Computed values

clean Cu(111) surface, surface Cu atom (bonded to 9 Cu, and to I of the adsorbate; level with the adsorbate-free surface's top heavy atom; one of 6 alike) beside reacted I2 (split into 2 × I (on Cu)), coverage 1.14 per nm² by r2SCAN+rVV10 (remark: other products may be lower) => lower end of the Cu–Cu bond-length range 2.49 Å, upper end of the Cu–Cu bond-length range 2.58 Å, r(Cu_surf–I_ads) 2.66 Å